DFT results

wurtzite GaN with Ca on 16.7% of the cation sites and Zr on 16.7% of the cation sites, (0001) film at -2% biaxial strain, one quasi-random Ga32Ca8Zr8N48 cell by LDA (remark: not checked against measurements) → electromechanical coupling kt² 3.0 %
wurtzite Zn0.67Mg0.33O with Na on 8.33% of the cation sites and compensating vacancies on 4.17% of the O sites, stress-free, one quasi-random Zn28Mg16Na4O46 cell by HSE06 (remark: not checked against measurements) → electromechanical coupling kt² 13.2 %
GaN (wurtzite), Lu content 33.3% of cation sites, (0001)-oriented film at +2% biaxial strain, single Ga32Lu16N48 special quasirandom structure by r2SCAN+rVV10 (remark: not checked against measurements) → electromechanical coupling kt² 17.4 %
wurtzite GaN alloyed with Ca and Ti at 8.33% and 8.33% of the cation sites, respectively, (0001)-oriented film at 0% biaxial strain, single Ga40Ca4Ti4N48 special quasirandom structure by PBEsol (remark: not checked against measurements) → electromechanical coupling kt² 3.6 %